1. Y₈O₈STe₃ in No. 123: DFT-PBEsol density 5.759 g/cm³, mean distance to the nearest neighbour 2.442 Å, lattice constant a 3.854 Å, lattice constant c 24.35 Å, mean distance from the Y site to its 4 nearest neighbours 2.215 Å
2. B1 calcium telluride: DFT-PBE static dielectric constant 13.1
3. SiGe in No. 44, -1.6% uniaxial strain along [100]: GFN1-xTB (tight binding) energy relative to the unstrained cell 2.044 meV/atom, uniaxial stress, positive in tension -1.787 GPa
4. PHF₂ in No. 19, at 3 GPa: HSE06@PBE theoretical smallest direct gap 3.626 eV
5. SiTe2, sheet: DFT (LDA) mean distance to the nearest neighbour 2.682 Å, height between the outermost atoms 3.217 Å, lattice constant a 3.716 Å, mean distance from the Si site to its 6 nearest neighbours 2.682 Å
6. MoAsI in No. 187: rev-vdW-DF2 volume 21.6 Å³ per atom
7. Ga₄P₃N in No. 38: MACE-MPA-0 (machine-learned potential) (remark: without LO-TO splitting) highest zone-center phonon 415 cm⁻¹
8. γ-germanium nitride in No. 227: DFT-r2SCAN electron effective mass 0.39 electron masses
9. Ga₃Cd₂CoHo in No. 115, +1.5% biaxial strain in the (001) plane: DFT-PBE strain normal to the (001) plane -1.399 %
10. Cr₂YPrO₆ in No. 44: PBE+U volume 11.8 Å³ per atom
11. NiPtSi in No. 216: SevenNet-0 (machine-learned potential) formation energy -0.61 eV per atom
12. W₇Na in No. 115, +1.5% biaxial strain in the (110) plane: DFT-PBE density of states within about 0.2 eV of the Fermi level 0.636 states/eV per atom, energy relative to the unstrained cell 5.755 meV/atom, mean in-plane stress, positive in tension 3.796 GPa